With optB88-vdW//rev-vdW-DF2, we obtain for the reaction IrF6(g) + 1/2 Si3H8(g) → IrSi(s) + 1/2 SiF4(g) + 4 HF(g) (remark: this method missed its lab check, putting depositions too far uphill) a reaction energy (electronic) of -9.77 eV, a reaction free energy at 200 °C with each gas at 1 bar of -11.41 eV, a reaction free energy at 300 °C with each gas at 1 bar of -11.78 eV and a reaction free energy at 400 °C with each gas at 1 bar of -12.16 eV.
Calculations on an In atom (bonded to 6 O; 3.83 Å from the defect) (the higher in shift of 2 such) at an O vacancy holding one H (charge +1; as H on metal; the missing O was bonded to 2 In and 1 Zn; nearest metals Zn at 1.9 Å, In at 2.2 Å, In at 2.6 Å, Zn at 2.7 Å and In at 3.3 Å) in a-InZnO (In:Zn = 5:1) with DFT-r2SCAN (remark: not checked against measurements; a learned potential made the glass; includes a lasting rearrangement of the glass; without the cell's charged background, about 0.2 eV higher per unit of positive charge; with the core hole its sign may differ) yield an initial-state indium 1s core-electron binding energy minus its mean value in the film without defects of 0.00 eV and an initial-state ΔBE(In 1s) vs. the same atom without the defect of 0.18 eV.
Calculations on OH/η2-CuAl(001) (Al/Cu-terminated, b < c < a setting) (1.23 nm² cell) with rev-vdW-DF2 (remark: not checked against measurements; the surface itself rearranges; at best metastable in rev-vdW-DF2; may be far too high, as forms that rebuild the surface were set aside) yield an E_form per adsorbate (mean, 13.0 nm⁻², reference states H2O(g), H2(g)) of -1.22 eV.
With DFT-HSE06, we obtain for a boron–titanium defect pair (B_Si–Ti_Si) in beta-silicon nitride (charge 0, spin 1/2, about Cs symmetry, nucleus: Ti with 4 N at 1.86 to 1.96 Å, part of the defect, 1.96 Å from the atom with the most spin) a spin density integrated over the atom's Voronoi cell of -0.014 electrons, a l = 0 projected spin population in the atom's PAW sphere of -0.002 electrons, an integrated p spin density inside the atomic PAW sphere of 0.003 electrons and a d-orbital spin population in the atom's PAW sphere of -0.020 electrons.
Calculations on an O atom (neighbours Zn at 1.90 Å (which has 5 O), In at 2.13 Å (5 O), In at 2.14 Å (6 O)) in amorphous In-Ga-Zn oxide (In:Ga:Zn = 10:1:1) (defect-free, quenched sample 5, 1 eV broadening, energy scale calibrated to ZnO's measured peak) with r2SCAN with half a core hole (remark: not checked against measurements; a learned potential made the glass) yield an oxygen K-edge photoabsorption cross section at peak 1 of 4 of 0.94 Mb, a σ_abs at O K-edge peak 2 of 4 of 0.95 Mb, an O K-edge XANES intensity at the top of peak 3 of 4 (as a cross section) of 0.81 Mb and an O K-edge absorption cross section at the 4th of 4 peaks of 0.50 Mb.
Calculations on ZrO2 (polar orthorhombic, No. 29) doped with Gd on 12.5% of cation sites and F on 6.25% of anion sites (stress-free, one quasi-random Zr28Gd4O60F4 cell, uniform polarization reversal with the polar and spacer layers swapping roles) with DFT-r2SCAN (remark: the same calculation in r2SCAN+rVV10 missed its lab check; real films switch at far lower fields) yield a homogeneous-switching coercive field from the path's steepest slope, forward of 10.2 MV/cm and a homogeneous-switching coercive field from the path's steepest slope, backward of 4.2 MV/cm.
With DFT-r2SCAN, we obtain for Al-site Be at a c-type TSD in AlN (aluminum nitride) [P63mc, #186] (Burgers vector [0001], line along [0001], lowest core structure found, one defect per 10.0 Å of line) a nearest-neighbor distance of Be at the dislocation core, charge state -1 of 1.57 Å, a Löwdin Q(Be), core site, charge state -1 of 1.58 e, a distance r from the core center, most stable site, charge state -1 of 0.9 Å and an excess Voronoi volume, in the undecorated dislocation core, of the lowest-energy site for defect charge -1 of 11.7 %.
Calculations on a Zn atom (neighbours O at 2.03, 2.04, 2.21 and 2.40 Å; H at 1.58 Å; nearest metal Zn at 2.68 Å; 1.58 Å from the defect) at two interstitial H from a split H2 (charge 0; as one H on metal and a hydroxyl; the metals nearest to either H are Zn at 1.6 Å, In at 2.7 Å, In at 2.8 Å, Zn at 2.8 Å and In at 3.1 Å) in non-crystalline In–Ga–Zn oxide with [In]:[Ga]:[Zn] = 2:1:2 with DFT-r2SCAN (remark: such values missed their lab check; a learned potential made the glass) yield a nuclear quadrupole coupling constant C_Q of ⁶⁷Zn of -30.7 MHz and an electric field gradient asymmetry parameter of 0.64.
Calculations on an O atom (bonded to 3 Ga; 3.46 Å from the defect) at an O vacancy holding two H (charge +2; as one H on metal and a hydroxyl; the missing O was bonded to 2 Ga and 1 Zn; nearest metals Ga at 1.8 Å, Ga at 2.1 Å, Zn at 2.5 Å, Ga at 2.9 Å and Ga at 3.1 Å) in a-GaZnO (Ga:Zn = 5:1) with LAK on r2SCAN geometries (remark: such values missed their lab check; a learned potential made the glass) yield a ¹⁷O NMR quadrupolar coupling parameter C_Q of 5.01 MHz.
Calculations on an aluminum–hafnium defect pair (Al_Zr–Hf_Zr) in monoclinic zirconia (charge 0, spin 1/2, about C1 symmetry, nucleus: Zr with 7 O at 2.05 to 2.32 Å, 2.32 Å from the atom with the most spin) with r2SCAN on HSE06 geometries (remark: a lower, rearranged state exists; the isotropic part lacks core polarization; in a test radical the isotropic part was over 25% off the all-electron value) yield a ⁹¹Zr anisotropic hyperfine coupling constant b (A∥ = a + 2b) of 0.59 MHz.
With DFT-r2SCAN, we obtain for an O atom (bonded to 4 In; to 3 In without the defect; 3.28 Å from the defect) at an O vacancy (charge +2; the missing O was bonded to 2 In and 1 Ga; nearest metals Ga at 2.2 Å, In at 2.5 Å, Ga at 2.5 Å, In at 2.9 Å and In at 3.5 Å) in a-InGaO (In:Ga = 1:2) (remark: such values missed their lab check; a learned potential made the glass) a ¹⁷O NMR quadrupolar coupling parameter C_Q of -3.36 MHz and an electric field gradient asymmetry parameter of 0.54.
Calculations on the band of the bend of OH bonded to two Hf (mixed with the Hf-O stretch of OH bonded to two Hf; the 6th highest in wavenumber of 6 such; one mode per cell) at the reacting site before the step O-H* + O-HfCl3* → (O)2HfCl2* + HCl (earlier: HfCl4 binds at O-H and loses Cl as HCl) on a-HfO2 terminated by OH at an areal density of 6.7 nm⁻² (1.2 nm² cell) with rev-vdW-DF2 (remark: such values missed their lab check in r2SCAN+rVV10; one small patch, and a learned potential made the glass) yield a harmonic frequency of 477 1/cm.
Calculations on Si–N bond cleavage in the silicon nitride cluster model Si(NH2)(OH)2-NH2 by HF with HCl in aqueous solution (3 further explicit waters, etchant at 1 mol/L, its parts already together, associative path) with ωB97M-V/SMD//B3LYP-D4 (remark: this method missed its lab check; ωB97M-V's Si-N barriers are far below those from measured etch rates) yield a ΔE‡_elec(gas) contribution to ΔG‡ (25 °C) of 38.6 kJ mol⁻¹, a ΔΔG‡_solv (continuum model, 25 °C) of 19.6 kJ mol⁻¹, a zero-point energy contribution to the Gibbs free energy of activation at 25 °C of -14.8 kJ mol⁻¹, a thermal correction to ΔH‡ at 25 °C (ZPE not included) of 2.2 kJ mol⁻¹ and an entropic contribution (−TΔS‡) to the Gibbs free energy of activation at 25 °C of -4.8 kJ mol⁻¹.
With PW6B95-D3(BJ)//ωB97X-D3(BJ), we obtain for the reactant complex of the gas-phase silylation MoBr4 + Si2Cl6 → Mo(SiCl3)Br3 + SiBrCl3 (triplet) (remark: not checked against measurements) a relative enthalpy at 298 K (vs. separated reactants) of -19.6 kJ mol⁻¹.
Calculations on the ligand transfer F* + HCl → Cl* + HF, which hands Cl to the added Zn atom (originally bonded to 5 F) on ZnF2(110) with an extra ZnF2 formula unit (1.65 nm² cell) with rev-vdW-DF2//r2SCAN+rVV10 (remark: not checked against measurements) yield a ΔE_min of the bound states found relative to the separated reactants of -1.17 eV.
Calculations on Ti on Si's site next to interstitial N in 4H-SiC [P63mc] (in its lowest form at each charge) with DFT-HSE06 (remark: the spin is unsure; its two charges lie on unlike sites or axes; a charge isn't stable at this strain; not checked against measurements) yield a (+1/0) charge transition level above the VBM at -2% biaxial strain in the (001) plane of 1.167 eV and a (+1/0) charge transition level above the VBM at +2% biaxial strain in the (001) plane of -0.159 eV.
With ωB97M-V/SMD//B3LYP-D4, we obtain for the first transition state in the aqueous cleavage of the Si-N bond of Si(OSiH3)(NH2)2-NHSiH3 (a cluster model of silicon oxynitride) by OH⁻ with N(CH3)4⁺ (3 further explicit waters, etchant at 1 mol/L, its parts already together, associative path; at this point: Si-O forms) a Wiberg index of the scissile Si–N bond to the leaving group of 0.75, a q_IAO(central Si) of 1.77 e, a charge of the departing N atom in the intrinsic atomic orbital basis of -1.19 e and a Si-O WBO (bond being formed) of 0.11.
Calculations on a surface Ru atom (bonded to 9 Ru, and to Cl of the adsorbate; 1.2 Å below the adsorbate-free surface's top heavy atom; one of 4 alike) beside reacted WCl6 (split into Cl4W (on O and Ru) and 2 × Cl (on Ru)) on Ru(0001), with a quarter layer of O in hcp hollows (2×2) (coverage 0.99 per nm²) with RPBE ΔSCF on r2SCAN+rVV10 geometries (remark: its lab check passed, but had no case like this; other products may be lower) yield a Ru 3d5/2 binding energy (referenced to the Fermi level, calibrated to one measured line) of 279.60 eV and a Ru 3d5/2 CLS relative to the substrate component of -0.39 eV.
Calculations on a zinc–copper defect pair (Zn_Al–Cu_i) in alpha-alumina (charge +1, spin 1/2, about C1 symmetry, nucleus: O with 3 Al at 1.85 to 2.03 Å, 1 Cu at 1.96 Å and 1 Zn at 2.13 Å, 1.96 Å from the atom with the most spin) with PBEsol on HSE06 geometries yield a ¹⁷O A_iso of -29.6 MHz, a ¹⁷O dipolar hyperfine coupling T (A∥ = a_iso + 2T) of -17.4 MHz and a spin density integrated over the atom's Voronoi cell of 0.099 electrons.
Calculations on a silicon–vacancy defect pair (Si_In–V_P) in zinc-blende indium phosphide (in its lowest form at each charge) with DFT-HSE06 yield a relaxation volume in charge state +1 with the Fermi level at the valence band maximum of -21.7 Å3, a relaxation volume of the defect with charge +1, electron chemical potential at the CBM of -7.6 Å3, a minimum dE_f/dε over defect orientations for biaxial tensile strain in the (001) plane, q = +1, EF at the VBM of 66 meV/%, a biaxial strain coefficient of the defect formation energy ((001) plane, tensile positive), highest value over all orientations, charge state +1, Fermi energy at the valence-band edge of 129 meV/%, a strain derivative of the defect formation energy for uniaxial stress along [110] (tensile strain positive), charge state +1, EF at the VBM, minimum over defect orientations of -3 meV/% and a maximum strain derivative of the defect formation energy over orientations, uniaxial tension along [110], charge state +1, Fermi level at the VBM of 131 meV/%.
With RPBE, we obtain for diffusion of the Sc vacancy along the coincidence interface of Al3Sc(111) with N-terminated wurtzite AlN(000-1) (matched at 4:13 surface cells, rotated by 13.9°, AlN strained by 3.2% and 3.2%) (remark: the same calculation in r2SCAN missed its lab check; an idealized interface) a barrier height for diffusive migration along [10-1] of 2.42 eV, a barrier height for diffusive migration along [-12-1] of 2.66 eV, a lowest activation energy for migration along the boundary minus that in the bulk of -0.81 eV and a migration barrier in the easiest direction minus the bulk's, plus the segregation energy of -1.50 eV.
Calculations on the reaction MoCp(CO)2(NO)* → Mo(CO)2(NO)* + (Cp)* on Mo(321) precovered with 10.8 H per nm² (1.67 nm² cell) with r2SCAN+rVV10//rev-vdW-DF2 (remark: the same calculation in rev-vdW-DF2 missed its lab check on clean surfaces' barriers; an adsorbed state may be short-lived; the barrier may be far too high, as the path may not begin at the reactant's lowest pose; only an estimate, as no saddle converged) yield an activation barrier relative to the adsorbed reactant of 2.81 eV.
Calculations on Zn at the Cu(111)/β-Si3N4(0001) coincidence interface (one solute atom per 0.50 nm², matched at 9:1 surface cells, rotated by 0°, Si3N4 strained by -0.3% and -0.3%) with RPBE (remark: the same calculation in r2SCAN missed its lab check; an idealized interface, with no sites tried inside the Si3N4; the fracture surfaces are metastable; the conductor would break within itself first; holds only for this coverage, as the guest rebuilds the face; includes a transfer of charge that parted faces wouldn't have) yield a Rice-Wang change in work of separation per solute atom, solute on the Si3N4 fracture surface (negative if embrittling) of -0.50 eV.
Calculations on vanadium replacing titanium in rhombohedral barium titanate with DFT-r2SCAN yield an on-site magnetic moment of V in the -2 charge state, integrated over the PAW sphere of 2.15 Bohr magnetons.
With rev-vdW-DF2, we obtain for CpH adsorbed on Al/Cu-terminated θ-CuAl2(101) a shortest C–Cu bond length between adsorbate and surface of 2.27 Å, a shortest C–Al bond length between adsorbate and surface of 2.04 Å and a length of the longest C-C bond within the adsorbed species of 1.55 Å.
With r2SCAN + transition-state theory, we obtain for amorphous indium gallium zinc oxide (In:Ga:Zn = 1:3:6 in atomic ratio) with interstitial chlorine (mean over sites) (remark: a learned potential made the glass; not checked against measurements; a lower hop is often missed; one hop doesn't show how mobile it is) a log10 of the Cl hopping rate in s⁻¹ over the lowest barrier, charge state -1, at 100 °C of -5.4, a log10 of the Cl hopping rate in s⁻¹ over the lowest barrier, charge state -1, at 250 °C of -0.1 and a log10 of the Cl hopping rate in s⁻¹ over the lowest barrier, charge state -1, at 400 °C of 2.8.
Calculations on WCl* decomposition into W* and Cl* on the Si-terminated (112) surface of the tetragonal polymorph of WSi2 precovered with 12.1 Si atoms per nm² (1.24 nm² cell) with harmonic transition-state theory on r2SCAN+rVV10//rev-vdW-DF2 (remark: the same calculation in rev-vdW-DF2 missed its lab check on clean surfaces' barriers; the surface itself rearranges) yield a lg(k_fwd/s⁻¹) at 200 °C of 8.2, a lg(k_fwd/s⁻¹) at 300 °C of 8.9 and a lg(k_fwd/s⁻¹) at 400 °C of 9.4.
Calculations on gaseous In(C5Me5)Me2 (name: dimethyl(pentamethylcyclopentadienyl)indium) with G0W0@ωB97X-D3(BJ)//ωB97X-D3(BJ) (remark: not checked against measurements) yield a binding energy of occupied level 14 counted down from the HOMO, degenerate levels counted once of 16.5 eV, a binding energy of occupied level 15 counted down from the HOMO, degenerate levels counted once of 19.5 eV, a binding energy of occupied level 16 counted down from the HOMO, degenerate levels counted once of 21.3 eV, a binding energy of occupied level 17 counted down from the HOMO, degenerate levels counted once of 22.4 eV, a binding energy of occupied level 18 counted down from the HOMO, degenerate levels counted once of 22.7 eV and a binding energy of occupied level 19 counted down from the HOMO, degenerate levels counted once of 23.5 eV.
With PBEsol on rescaled r2SCAN geometries, we obtain for the Ti-C pair (Ti on Co's site and interstitial C) in Co [Fm-3m] (108-site supercell) (remark: not checked against measurements) an E_bind for the most energetically favourable geometry found (positive if bound) of 0.121 eV.
Calculations on the reaction Si-OH + HBr → Si-Br + H2O of one molecule with one Si-OH bond in a-SiO2 (1 OH per 6 Si, Si36O75H6 supercell) (at one 1.62 Å bond picked for a low transition state, with the attacked Si bonded to 4 O, and the leaving O to 1 H and 1 Si at an angle of 124° to the bond) with PBE0-D3(BJ) on r2SCAN+rVV10 geometries (remark: the same calculation in r2SCAN+rVV10 missed its lab check on reaction energies; the glass is a bond-switching model) yield a reaction energy (relative to the gas-phase molecule and pristine glass, by-product in the gas phase, negative if exothermic) of 0.05 eV.
With HSE06 ΔSCF on r2SCAN geometries, we obtain for an In atom (neighbours O at 2.04, 2.10, 2.10, 2.21, 2.30 and 2.32 Å; nearest metal Ga at 2.85 Å; 3.93 Å from the defect) at an O vacancy (charge +2; the missing O was bonded to 1 In and 2 Ga; nearest metals Ga at 1.7 Å, Ga at 1.8 Å, In at 2.1 Å, Ga at 2.9 Å and Ga at 3.2 Å) in amorphous In-Ga oxide (In:Ga = 1:1) (remark: not checked against measurements; a learned potential made the glass; includes a lasting rearrangement of the glass; without the cell's charged background, about 0.2 eV higher per unit of positive charge) an In 3d XPS binding energy shift vs. the mean over In atoms in the defect-free film of -0.08 eV.
With DFT-HSE06, we obtain for amorphous indium tungsten zinc oxide (In:W:Zn = 3:1:2 in atomic ratio) with interstitial hydrogen (155-atom sample no. 4) (remark: a learned potential made the glass; the activation energy is too high, to judge by measurements on In-Ga-Zn oxides) a long-range Em from the lowest-energy site in the +1 charge state of 1.57 eV.